{"formula": "LaCuOSe", "sg": "P4/nmm", "case": "selenium-site vacancy (VSe), growth conditions giving the lowest defect formation energy", "xc": "r2SCAN with HSE06 band edges", "remark": "further charges may be stable", "formation energy in the +2 charge state with the Fermi level at the valence band maximum [eV]": 1.15, "formation energy in the 0 charge state with the Fermi level at the valence band maximum [eV]": 2.06, "formation energy in the -1 charge state with the Fermi level at the valence band maximum [eV]": 4.24, "formation energy in the -2 charge state with the Fermi level at the valence band maximum [eV]": 6.42}
{"formula": "Ru2Ge3", "sg": "P-4c2", "case": "(001) surface, ending in half a plane of RuGe2 over Ru, from the bulk band edges", "xc": "r²SCAN", "electron affinity χ [eV]": 4.00}
{"formula": "RbGdTe4", "sg": "P4/nbm", "case": "(1 0 1) surface plane, outermost layer Te, subsurface Te and RbGd", "xc": "r2SCAN+rVV10", "surface energy per unit area [J/m^2]": 0.55}
{"formula": "WPt9Al2", "sg": "P4/mmm", "case": "neutral tungsten-site vacancy (VW), W-rich limit", "xc": "r²SCAN", "defect formation energy without geometry optimisation [eV]": 0.01, "change in net magnetisation [μB]": 0.0}
{"formula": "calciborite (CaB2O4)", "sg": "Pccn", "case": "(1 1 0) surface plane, outermost layer Ca, subsurface O, from the bulk band edges", "xc": "r²SCAN", "ionization potential [eV]": 4.82}
{"formula": "Si2N2O", "sg": "Cmc21", "case": "nitrogen-site vacancy (VN)", "xc": "PBE0", "remark": "v_N(+3) can rearrange into a lower defect; v_N can rearrange into a lower defect", "ε(3+/+) − Ev [eV]": 0.81}
{"formula": "HgCd2S3", "sg": "Cc", "case": "mercury-site lanthanum (LaHg)", "xc": "r2SCAN+rVV10 with HSE06 band edges", "remark": "further charges may be stable", "ε(+/0) − Ev [eV]": 1.51, "donor ionization energy (+/0) [eV]": 0.01}
{"formula": "anatase TiO2", "sg": "I41/amd", "case": "Nb on Ti's site next to a vacancy of O", "xc": "r²SCAN", "lowest energy found at a separation of 3.87 Å relative to the nearest-neighbor pair (charge state +3) [eV]": -0.25, "lowest energy found at a separation of 4.24 Å relative to the nearest-neighbor pair (charge state +3) [eV]": -0.33, "lowest energy found at a separation of 4.27 Å relative to the nearest-neighbor pair (charge state +3) [eV]": -0.35}